Zr4PdAu (P4/mmm) | HSE06 | computed band gap: 0.00 eV
Mg3ZnSe4 (I-42m) | PBEsol | computed band gap: 2.18 eV
YSc4 (I4/mmm), (110) surface, 4.7 Å film | HISS | computed band gap: 0.00 eV
As1 Ir4 Sb3 Te4 (P1, No. 1) | LAK | computed band gap: 0.91 eV
Ag5 In4 (P-1, No. 2), (001) face, t_film = 8.8 Å | PBEsol | computed band gap: 0.00 eV
Cd1 Ga3 V1 Zn2 (C2/m, No. 12) | HSE06 | computed band gap: 0.00 eV
As1 Bi1 Li6 (Amm2, No. 38) | HSE06 | computed band gap: 0.69 eV
Ni1 P1 Ti1 (Pnma, No. 62), (001) face, t_film = 13.7 Å | PBEsol | computed band gap: 0.00 eV
Ba1 Pt4 Si4 (I4/m, No. 87) | OFR2 | computed band gap: 0.00 eV
Ca3 Sr1 Zn2 (P4mm, No. 99), (110) face, t_film = 5.3 Å | HISS | computed band gap: 0.00 eV
Cu1 Ni5 (P-6m2, No. 187) | HSE06 | computed band gap: 0.00 eV
V3CrRu4 (Im-3m) | PBEsol+DMFT | computed band gap: 0.00 eV